We ran r²SCAN on the ScRu$_{2}$P$_{2}$ (100) surface in I4/mmm (7.9 Å film) and found that its mean NN distance is 2.390 angstrom, its film thickness t from the outermost nuclear positions is 6.162 angstrom and its shortest interatomic distance d$_{min}$ is 2.248 angstrom.